DFT results

According to RPBE//rev-vdW-DF2, adsorbed H₂O on Mo(110) (cyclopentadienyl precoverage 2.3 nm⁻²) (surface cell area 1.75 nm²) (remark: the same calculation in rev-vdW-DF2 missed its lab check on clean surfaces; the clean surface's cell may differ in width) has a shift in adsorption energy vs. the clean surface (positive if weaker) of 0.28 eV. At the RPBE//rev-vdW-DF2 level, atomic O adsorbed on Ru(0001) precovered with 0.6 cymene per nm² (1.59 nm² cell, cymene: p-cymene) (remark: the same calculation in rev-vdW-DF2 missed its lab check on clean surfaces; the clean surface's cell may differ in width) shows a shift in adsorption energy vs. the clean surface (positive if weaker) of -0.06 eV.